* film of 4 WS2 monolayers stacked AbA, BcB, CaC, AcA from bottom to top, atomic planes listed from the bottom, A/B/C for anions and a/b/c for cations: optB86b-vdW (remark: not checked against measurements) lattice constant (fixed at the monolayer value) 3.168 Å, interlayer binding energy per interface 25.16 meV/Å², change in electrostatic potential from the bottom vacuum to the top vacuum -115.6 mV, vertical 2D polarization (up is positive) -1.024 pC/m